{"formula": "BaNiCl₆", "sg": "R-3m, #166", "case": "at 2 GPa", "xc": "BEEF-vdW", "median optical transition energy E_med [eV]": 1.234}
{"formula": "HfSn₄S₄Se₆", "sg": "P3m1, #156", "case": "+2% biaxial strain in the (0001) plane, other dimensions held", "xc": "r2SCAN+D3(BJ)", "median optical transition energy E_med [eV]": 4.877, "strain-induced change in total energy [meV/atom]": 8.942, "average in-plane stress (tensile positive) [GPa]": 2.841}
{"formula": "MgPb₃S₂SeTe", "sg": "I4mm, #107", "case": "+1.6% uniaxial strain along [110], other dimensions held", "xc": "MS1", "median optical transition energy E_med [eV]": 2.986}
{"formula": "ordered CdS₀.₈Se₀.₂", "sg": "I4/m, #87", "case": "+2% uniaxial strain along [001]", "xc": "TM", "median optical transition energy E_med [eV]": 4.487, "strain-induced change in total energy [meV/atom]": 2.526, "σ (uniaxial, tension positive) [GPa]": 2.119}
{"formula": "Rb₂SnH₅F", "sg": "I4mm, #107", "xc": "PBEsol", "median optical transition energy E_med [eV]": 7.096}
{"formula": "RbKCdO₂", "sg": "I4mm, #107", "case": "+3% biaxial strain in the (001) plane", "xc": "HSE06+BSE", "median optical transition energy E_med [eV]": 5.804}
{"formula": "Mg4ZnHgAs4", "sg": "P3m1", "case": "-3% uniaxial strain along [0001]", "xc": "PBEsol", "median optical transition energy E_med [eV]": 2.881, "strain-induced change in total energy [meV/atom]": 5.242, "σ (uniaxial, tension positive) [GPa]": -2.611}
{"formula": "BeAg₂GeTe₃S", "sg": "P1, #1", "case": "on the lattice of BeAg2SnTe3S", "xc": "PBEsol", "median optical transition energy E_med [eV]": 2.611}
{"formula": "β-SrGeP₂O₈", "xc": "vdW-DF2", "median optical transition energy E_med [eV]": 10.80}
{"formula": "Au₂HgSiS₃Se", "sg": "Cm, #8", "xc": "PBEsol", "median optical transition energy E_med [eV]": 3.820}
{"formula": "SiSSe", "sg": "P2₁/c, #14", "case": "+2% uniaxial strain along [001]", "xc": "rev-vdW-DF2", "median optical transition energy E_med [eV]": 5.911, "strain-induced change in total energy [meV/atom]": 1.460, "σ (uniaxial, tension positive) [GPa]": 1.014}
{"formula": "CdZnSSe", "sg": "P63mc", "case": "on the lattice of MgZnSSe", "xc": "HSE06+BSE", "median optical transition energy E_med [eV]": 5.606}
{"formula": "BaSn₂O₃", "sg": "C2/c, #15", "case": "at 2 GPa", "xc": "r2SCAN", "median optical transition energy E_med [eV]": 4.930}
{"formula": "ordered Mg₀.₅Hg₀.₂₅Zn₀.₂₅S", "sg": "Cm, #8", "case": "+3% biaxial strain in the (010) plane", "xc": "TASK", "median optical transition energy E_med [eV]": 7.904}
{"formula": "BeZn₃TeS₃", "sg": "R3m, #160", "xc": "mBEEF", "median optical transition energy E_med [eV]": 6.497}
{"formula": "TiSnPtSe₆", "sg": "P3m1, #156", "case": "-1% uniaxial strain along [1-100]", "xc": "r2SCAN+D3(BJ)", "median optical transition energy E_med [eV]": 2.575, "strain-induced change in total energy [meV/atom]": 0.842, "σ (uniaxial, tension positive) [GPa]": -1.150}